According to GGA-PBEsol, the loosely packed step along the [11-2] direction on the (111) facet of Ni (space group Fm-3m, #225) (unreconstructed, one layer high, from the vicinal (132) surface with terraces 4.9 Å wide, for the Ni atom with 6 neighbours within 2.94 Å) has an outward displacement from the bulk site (normal to the vicinal surface) of -0.14 Å, a mean change in its bond lengths from the bulk of -2.8 %, a centre of its occupied d states (relative to the Fermi level) of -1.63 eV and an atomic magnetic moment of 0.78 μB.